DFT results

r2SCAN predicts that the strontium silver zinc fluoride SrAgZn2F8 in I-4 has a density of 4.95 g/cm³.
r²SCAN+U predicts that the barium iron tantalum oxide Ba3FeTa2O9 in C2/m has a density of 7.77 g/cm³.
r²SCAN+rVV10 predicts that the Ca-In-Bi compound Ca2In4Bi3 in C2/m has a density of 7.60 g/cm³.
r2SCAN predicts that the Sr-La-Fe compound SrLa3Fe in Pm-3m has a density of 5.07 g/cm³.
r²SCAN+U+rVV10 predicts that Mo3I8 in P21/c has a density of 5.55 g/cm³.
r2SCAN gives Ag2TiGeO5 in Cmc21 a density of 6.15 g/cm³.
r2SCAN predicts that the calcium ruthenium oxide CaRu3O12 in R3c has a density of 2.98 g/cm³.
Experimentally, SrBi2Ta2O9 (Cmc21) has a density of 8.801 g/cm³ (from XRD lattice parameters). r2SCAN predicts that SrBi2Ta2O9 in I4/mmm has a density of 8.93 g/cm³.